Computed values

With BLYP, we obtain for a (110)-oriented PbCO2Cl surface [C2/m] (4.1-Å-thick slab) an electron affinity of 3.42 eV.